[r2SCAN+rVV10] Pb3InS3I (P3m1): net spin moment = 0.00 μB per atom
[r2SCAN] LiAuF4 (C2/c): electronic contribution to the dielectric constant = 2.54, lowest optical phonon frequency = 70 cm^-1, wavenumber of the highest vibrational mode at the Brillouin zone center with TO–LO splitting = 642 cm^-1, frequency ω for in-phase motion of lithium and its periodic copies = 353 cm^-1
[r2SCAN] Hf2TiSb (I4/mcm): density = 10.62 g/cm^3, decomposition energy ΔEd (compound minus competing phases) = 39 meV/atom, E_coh = 5.40 eV/atom, DOS at EF = 0.78 per eV per atom
[r2SCAN] thenardite-type Ag2SO4: density = 5.40 g/cm^3, E_coh = 3.85 eV/atom; vs observed: density = 5.5 g/cm³
[PBE] Pb2InSnTe4 (R-3m): theoretical VBM–CBM gap = 0.00 eV
[r2SCAN] Ba2NH (R-3m): clamped-ion permittivity ε∞ computed with the r2SCAN functional = 6.38
[r2SCAN+rVV10] CsLiO (Cmce): theoretical smallest direct gap = 2.88 eV
[HSE06+D3] AlGeSe (P2/m): volume per atom = 23.8 Å³ per atom
[HSE06] YGeSbO6 (R3): theoretical smallest direct gap = 5.56 eV, density = 5.37 g/cm^3, decomposition energy ΔEd (compound minus competing phases) = 59 meV/atom
[r2SCAN] LiMg2AgIn2 (Pmma): density = 5.43 g/cm^3, E_coh = 2.28 eV/atom, DOS at EF = 0.334 per eV per atom
[r2SCAN] FeZrS (F-43m): density = 6.64 g/cm^3, decomposition energy ΔEd (compound minus competing phases) = 729 meV/atom, E_coh = 4.95 eV/atom
[r2SCAN+rVV10] Bi3O2SCl3 (P4mm): net spin moment = 0.00 μB per atom